r2SCAN predicts that LiLa2CuO2Se2 in P-4m2 has a net magnetic moment μ of 0.00 μB/atom.

r2SCAN gives Mg6PdTe35O78 in P1 a calculated energy band gap of 1.13 eV.

HSE06 predicts that CsAs3O6 in C2/c has an E_f of -1.36 eV atom⁻¹.

r2SCAN predicts that BaMgIr in P4/nmm has a modulus of rigidity (G) of 21 GPa and an elastic modulus (E) of 54 GPa.